Calculated properties

cubic zirconium mononitride, (111) biaxial strain, ε_∥ = +3%, ε_⊥ = 0
functional: PET-OMat-S (machine-learned potential)
E_strained − E_unstrained: 34.65 meV/atom
avg. in-plane stress (+ = tension): 14.39 GPa

Cu2CdSnSeSTe2 (Cm)
functional: rSCAN
remark: doubtful: it includes the strain energy of another functional's geometry
formation energy per atom: -0.4 eV per atom

LiIrS2 (P-3m1)
functional: GGA-PBEsol
hole effective mass (harmonic mean over directions): 0.743 m0
Hill-averaged shear modulus G_H: 45.23 GPa
polycrystalline Young's modulus (Hill): 114.5 GPa
elastic stiffness constant C11: 204.5 GPa
elastic stiffness constant C12: 68.38 GPa

Mg2HgZn2Se5 (I-4m2), under 1.5 GPa
functional: GGA-PBEsol
atomic volume: 24 Å3/atom

Ba2LaRuO6 (R-3), +1% uniaxial strain along [0001]
functional: r²SCAN
remark: not the ground state
total magnetic moment per atom: 0.3 μB per atom

ordered In0.4Al0.6As (I-4m2), lattice parameters set to Ga2Al3As5 values
functional: GGA-PBEsol
frequency of the lowest Γ-point optical mode (negative values denote imaginary frequencies): 30.39 cm⁻¹

Ti2VGe2Si4 (C222)
functional: HSEsol
atomic volume: 14 Å3/atom

Y4Te3Se3S (C2)
functional: GGA-PBEsol
remark: doubtful: the cell and its end members may not have kept one structure
excess enthalpy over a mechanical mixture of C2/m Y4Te3S4 and C2/m Y4Te3Se4: 6.880 meV/atom

Mg3Sc3Cu2 (P-62m)
functional: optB88-vdW
atomic volume: 20 Å3/atom

BeAg2SnTe4 (I-42m), shear strain of +2.25% between the [100] and [001] directions
functional: HSE
remark: doubtful
calculated electronic band gap: 0.4 eV

HgSbS3 (Cmc21)
functional: HSE06+D3(BJ)
formation energy per atom: -0.2 eV per atom

CaGe4O9 (C2), (010) biaxial strain, ε_∥ = +1%, ε_⊥ = 0
functional: r²SCAN
mean nearest-neighbour distance: 1.808 Å
min. Ca–1NN distance: 2.391 Å
longest Ca–neighbour distance in the first coordination sphere: 2.597 Å